Substitutional Rh on the Si site at the interstitial-type Frank partial dislocation in cubic silicon (Fd-3m) (Burgers vector 1/3⟨111⟩, line along ⟨110⟩, fault plane (111), core structure: 5/7 ring, with every atom fourfold, one defect per 15.4 Å of line) was studied in DFT (r2SCAN) (remark: this method missed its lab check), where its defect–dislocation interaction energy at EF = Eg/2 above the VBM, attraction counted as positive, charge 0 at the core and +1 in bulk equals 1.25 eV, its defect–dislocation interaction energy at defect charge q = +1, with attraction counted as positive equals 1.07 eV, its defect–dislocation interaction energy at defect charge q = 0, with attraction counted as positive equals 1.29 eV and its defect–dislocation interaction energy at defect charge q = -1, with attraction counted as positive equals 1.52 eV.
He interstitial at the 60° 1/2⟨110⟩ dislocation in cubic rhodium (Fm-3m) (b = 1/2⟨110⟩, line direction ⟨110⟩, slip plane (111), defect spacing of 8.0 Å along the line) was studied in RPBE on PBEsol geometries (remark: the same calculation in r2SCAN missed its lab check in other metals), where its Eb to the dislocation, positive if attractive equals 1.63 eV.
Substitutional Zn on the Ge site at the 90° Shockley partial dislocation in cubic germanium (Fd-3m) (Burgers vector 1/6⟨112⟩, line along ⟨110⟩, glide plane (111), core structure: glide set, with the double-period reconstruction, one defect per 16.1 Å of line) was studied in HSE06 on r2SCAN geometries (remark: the same calculation in r2SCAN missed its lab check in Si; an electronic state is unsure), where its segregation energy to the dislocation with EF at VBM + 0.04 eV, sign chosen so that positive means attraction equals 0.79 eV and its segregation energy to the dislocation with EF at VBM + 0.61 eV, sign chosen so that positive means attraction equals 0.56 eV.
Within DFT (r2SCAN), the C vacancy at the threading edge (a-type) dislocation in SiC (P63mc) (4H polytype, Burgers vector 1/3⟨11-20⟩, line along [0001], glide plane (1-100), lowest core structure found, one defect per 10.1 Å of line) (remark: this method missed its lab check in Si; may not be converged with the cell's size; a better reconstructed core would probably bind less) is found to have a defect–dislocation interaction energy at EF = Eg/2 above the VBM, attraction counted as positive, charge 0 at the core and +2 in bulk of 5.35 eV, a defect–dislocation interaction energy at defect charge q = +2, with attraction counted as positive of 3.52 eV, a defect–dislocation interaction energy at defect charge q = +1, with attraction counted as positive of 4.63 eV and a defect–dislocation interaction energy at defect charge q = 0, with attraction counted as positive of 5.35 eV.